| compound | symmetry | theory | result |
|---|---|---|---|
| SrPd4SnP2 | P4/mmm | r²SCAN | elastic tensor component C11 173 GPa; elastic tensor component C12 76.9 GPa; elastic tensor component C13 98.3 GPa; elastic tensor component C33 166 GPa; elastic tensor component C44 52.1 GPa; elastic tensor component C66 13.3 GPa |
| triclinic Ca13Mg2 | No. 2 | r²SCAN | elastic tensor component C44 17.3 GPa; elastic tensor component C55 12.1 GPa; elastic tensor component C66 11.0 GPa; elastic tensor component C14 -0.5 GPa; elastic tensor component C15 7.0 GPa; elastic tensor component C16 -1.3 GPa |
| Sc2WMoC3 | Cm | r²SCAN | elastic tensor component C44 133 GPa; elastic tensor component C55 119 GPa; elastic tensor component C66 138 GPa; elastic tensor component C15 73.2 GPa; elastic tensor component C25 22.3 GPa; elastic tensor component C35 64.2 GPa |
| PdAuSe4 | P2/m | r²SCAN | elastic tensor component C46 -8.7 GPa |